DFT results

[DFT-LDA] trigonal HgCd₂S₂Se(112̄0) slab (P3m1, #156), 4.3 Å thick film: E_vac − E_VBM = 6.0 eV
[GGA-PBEsol] Zr2Ti3N5 (C2/m), (001) surface, 14.6 Å film: theoretical VBM–CBM gap = 0.0 eV